First-principles data

Task: estimate the r2SCAN+rVV10 result for the (100) surface plane of TiO2(B) (C2/m) (film thickness 11.7 Å).
Answer: computed band gap 3.25 eV
In the lab, TiO2 (TiO2 (B), C2/m) shows a band gap of 3.0 eV (n-type).

Q: What does optB86b-vdW give for MoNbTe4 (P-6m2) ((0001) biaxial strain, ε∥ = +2.4%)?
A: The density of states within about 0.4 eV of the Fermi level is 0.448 states/eV per atom.

Q: What does DFT-PBEsol give for CaSeO4 (I41/a)?
A: The energy of formation is -1.70 eV per atom.
Experiment gives CaSeO4 (phase not stated) a formation enthalpy of -265.25 kcal/mol (298 K).

Q: What does DFT-PBEsol give for HfO2 (P42/nmc)?
A: The energy of formation is -3.64 eV per atom.
Experimentally, HfO2 (monoclinic, P21/c) has a formation enthalpy of -1144.7 kJ/mol (298 K).

Task: estimate the DFT-PBEsol result for ordered Hf0.125Zr0.875O2 (P1).
Answer: energy of mixing from HfO2 and ZrO2 in the Pbca structure 0.383 meV/atom

Task: estimate the DFT-PBEsol result for the (100) surface plane of ordered InAs0.6Sb0.4 (I-4m2) (film thickness 8.9 Å).
Answer: mean distance to the nearest neighbour 2.680 Å, distance between the film's outermost nuclei 7.512 Å and shortest distance between two atoms 2.605 Å

Q: What does PET-OMat-S (machine-learned potential) give for an ultrathin sheet of ordered CoI0.5Cl1.5?
A: The energy of mixing from CoCl2 and CoI2 as such sheets is 21.86 meV/atom.

Task: estimate the DFT-PBEsol result for Na4GeO3 (Cc).
Answer: mean electron mass 1.65 electron masses

Q: What does BLYP give for the (110) surface plane of CoWHf (Fmmm) (film thickness 4.3 Å) (remark: doubtful: it includes the strain energy of another functional's geometry)?
A: The surface energy is 1.91 J/m².

Task: estimate the PET-MAD-S 1.6 (machine-learned potential) result for Al substituting for Si (6-fold site) in NbReSi (P31m) (1 in 9).
Answer: substitution energy 0.68 eV

Task: estimate the PET-OMAD-S (machine-learned potential) result for the (11-20) surface of SnSi3 (P3m1) (8.1 Å film, hydrogen-capped).
Answer: surface energy relative to the bulk and H2 molecules 0.119 J/m²

Task: estimate the DFT-PBEsol result for an Al-on-Cd substitution (AlCd) in ordered CdSe0.75S0.25 (P-43m) (1 out of 16) (remark: doubtful).
Answer: substitution energy -0.05 eV

Q: What does DFT-r2SCAN give for a Ge-on-Si substitution (GeSi) (3-fold site) in RuWSi (P31m) (1 out of 9) (remark: doubtful: the average over energy may be far from the value at the Fermi level itself, and can even change the other way)?
A: The density of states within about 0.4 eV of the Fermi level is 0.806 states/eV per atom.

Q: What does PW91 give for the (10-11) surface plane of Ag (R-3m) (film thickness 12.3 Å)?
A: The work function is 4.31 eV.
Experiment gives Ag (phase not stated) a work function of 4.3 eV (average of many determinations).

Q: What does DFT-PBEsol give for the (100) surface plane of W2Nb (Fmmm) (film thickness 6.4 Å)?
A: The work function is 3.66 eV.

Task: estimate the PBE+D3(BJ) result for a neutral Sb vacancy (VSb) (site 1 of 2) in CuSb2AlTe5 (P3m1) (relative to the pure elements, supercell of 36 atoms).
Answer: defect formation energy 0.68 eV